Simulation summary

monoclinic EuGaO3 (C2/m), +0.8% uniaxial strain parallel to [100] | HSE06 hybrid DFT | magnetization M: 1.20 Bohr magnetons per atom
monoclinic CoCuAl (Pm) | PBE+D2 | magnetization M: 0.22 Bohr magnetons per atom
hexagonal K3Co2Nb3O12 (P-62m) | PBE+U | magnetization M: 0.00 Bohr magnetons per atom
K2CoZn2O4 (C2/c) | r2SCAN meta-GGA | magnetization M: 0.00 Bohr magnetons per atom
monoclinic Li2CoOF3 (C2/m) | PBE+U | magnetization M: 0.00 Bohr magnetons per atom
BaY2Mn2O7 (I4/mmm) | r2SCAN meta-GGA | magnetization M: 0.67 Bohr magnetons per atom
tetragonal FeGa2 (P4/mmm), at the lattice parameters of FeSi2 | RPBE | magnetization M: 0.17 Bohr magnetons per atom
rhombohedral FeNiTi2O6 (R3) | revPBE | magnetization M: 0.60 Bohr magnetons per atom
VSnSe4, freestanding sheet, uniaxially strained in-plane by +1%, normal to a shortest lattice vector | r2SCAN meta-GGA (remark: doubtful) | magnetization M: 0.15 Bohr magnetons per atom
tetragonal Cs5Fe3O6 (I-42d) | PBE+U | magnetization M: 0.21 Bohr magnetons per atom
cubic Sr2CrGeO6 (Fm-3m) | r2SCAN+rVV10 | magnetization M: 0.20 Bohr magnetons per atom
hexagonal Ru5Co (P-6m2) | DFT-LDA | magnetization M: 0.15 Bohr magnetons per atom
tetragonal SrCoNO2 (P4/mmm), +0.8% uniaxial strain parallel to [110] | GGA-PBEsol | magnetization M: 0.08 Bohr magnetons per atom
orthorhombic Fe4WTeO12 (Cmmm), at the lattice parameters of Fe4TeSeO12 | GGA-PBEsol | magnetization M: 0.25 Bohr magnetons per atom
trigonal Hf3VS8 (P-3m1), (0001) in-plane biaxial strain of +2%, no out-of-plane cell relaxation | rVV10 | magnetization M: 0.08 Bohr magnetons per atom
Fe3SSe2 (P-3m1) | WC | magnetization M: 0.92 Bohr magnetons per atom